DFT results

crystal & symmetry & method & computed energy band gap [eV] & measured \\
\hline
CaGdON & P4/mmm & r²SCAN & 0.20 & - \\
ReO3-type AlF₃ & - & GW (G0W0 from r2SCAN) & 13.37 & AlF3 (R-3c): band gap 11.0 eV (approximate value) \\
Fr₂PuSe₃ & C2/m & r2SCAN+rVV10 & 0.36 & - \\
Hf₅ZrN₆ & C2/m & r²SCAN & 0.00 & - \\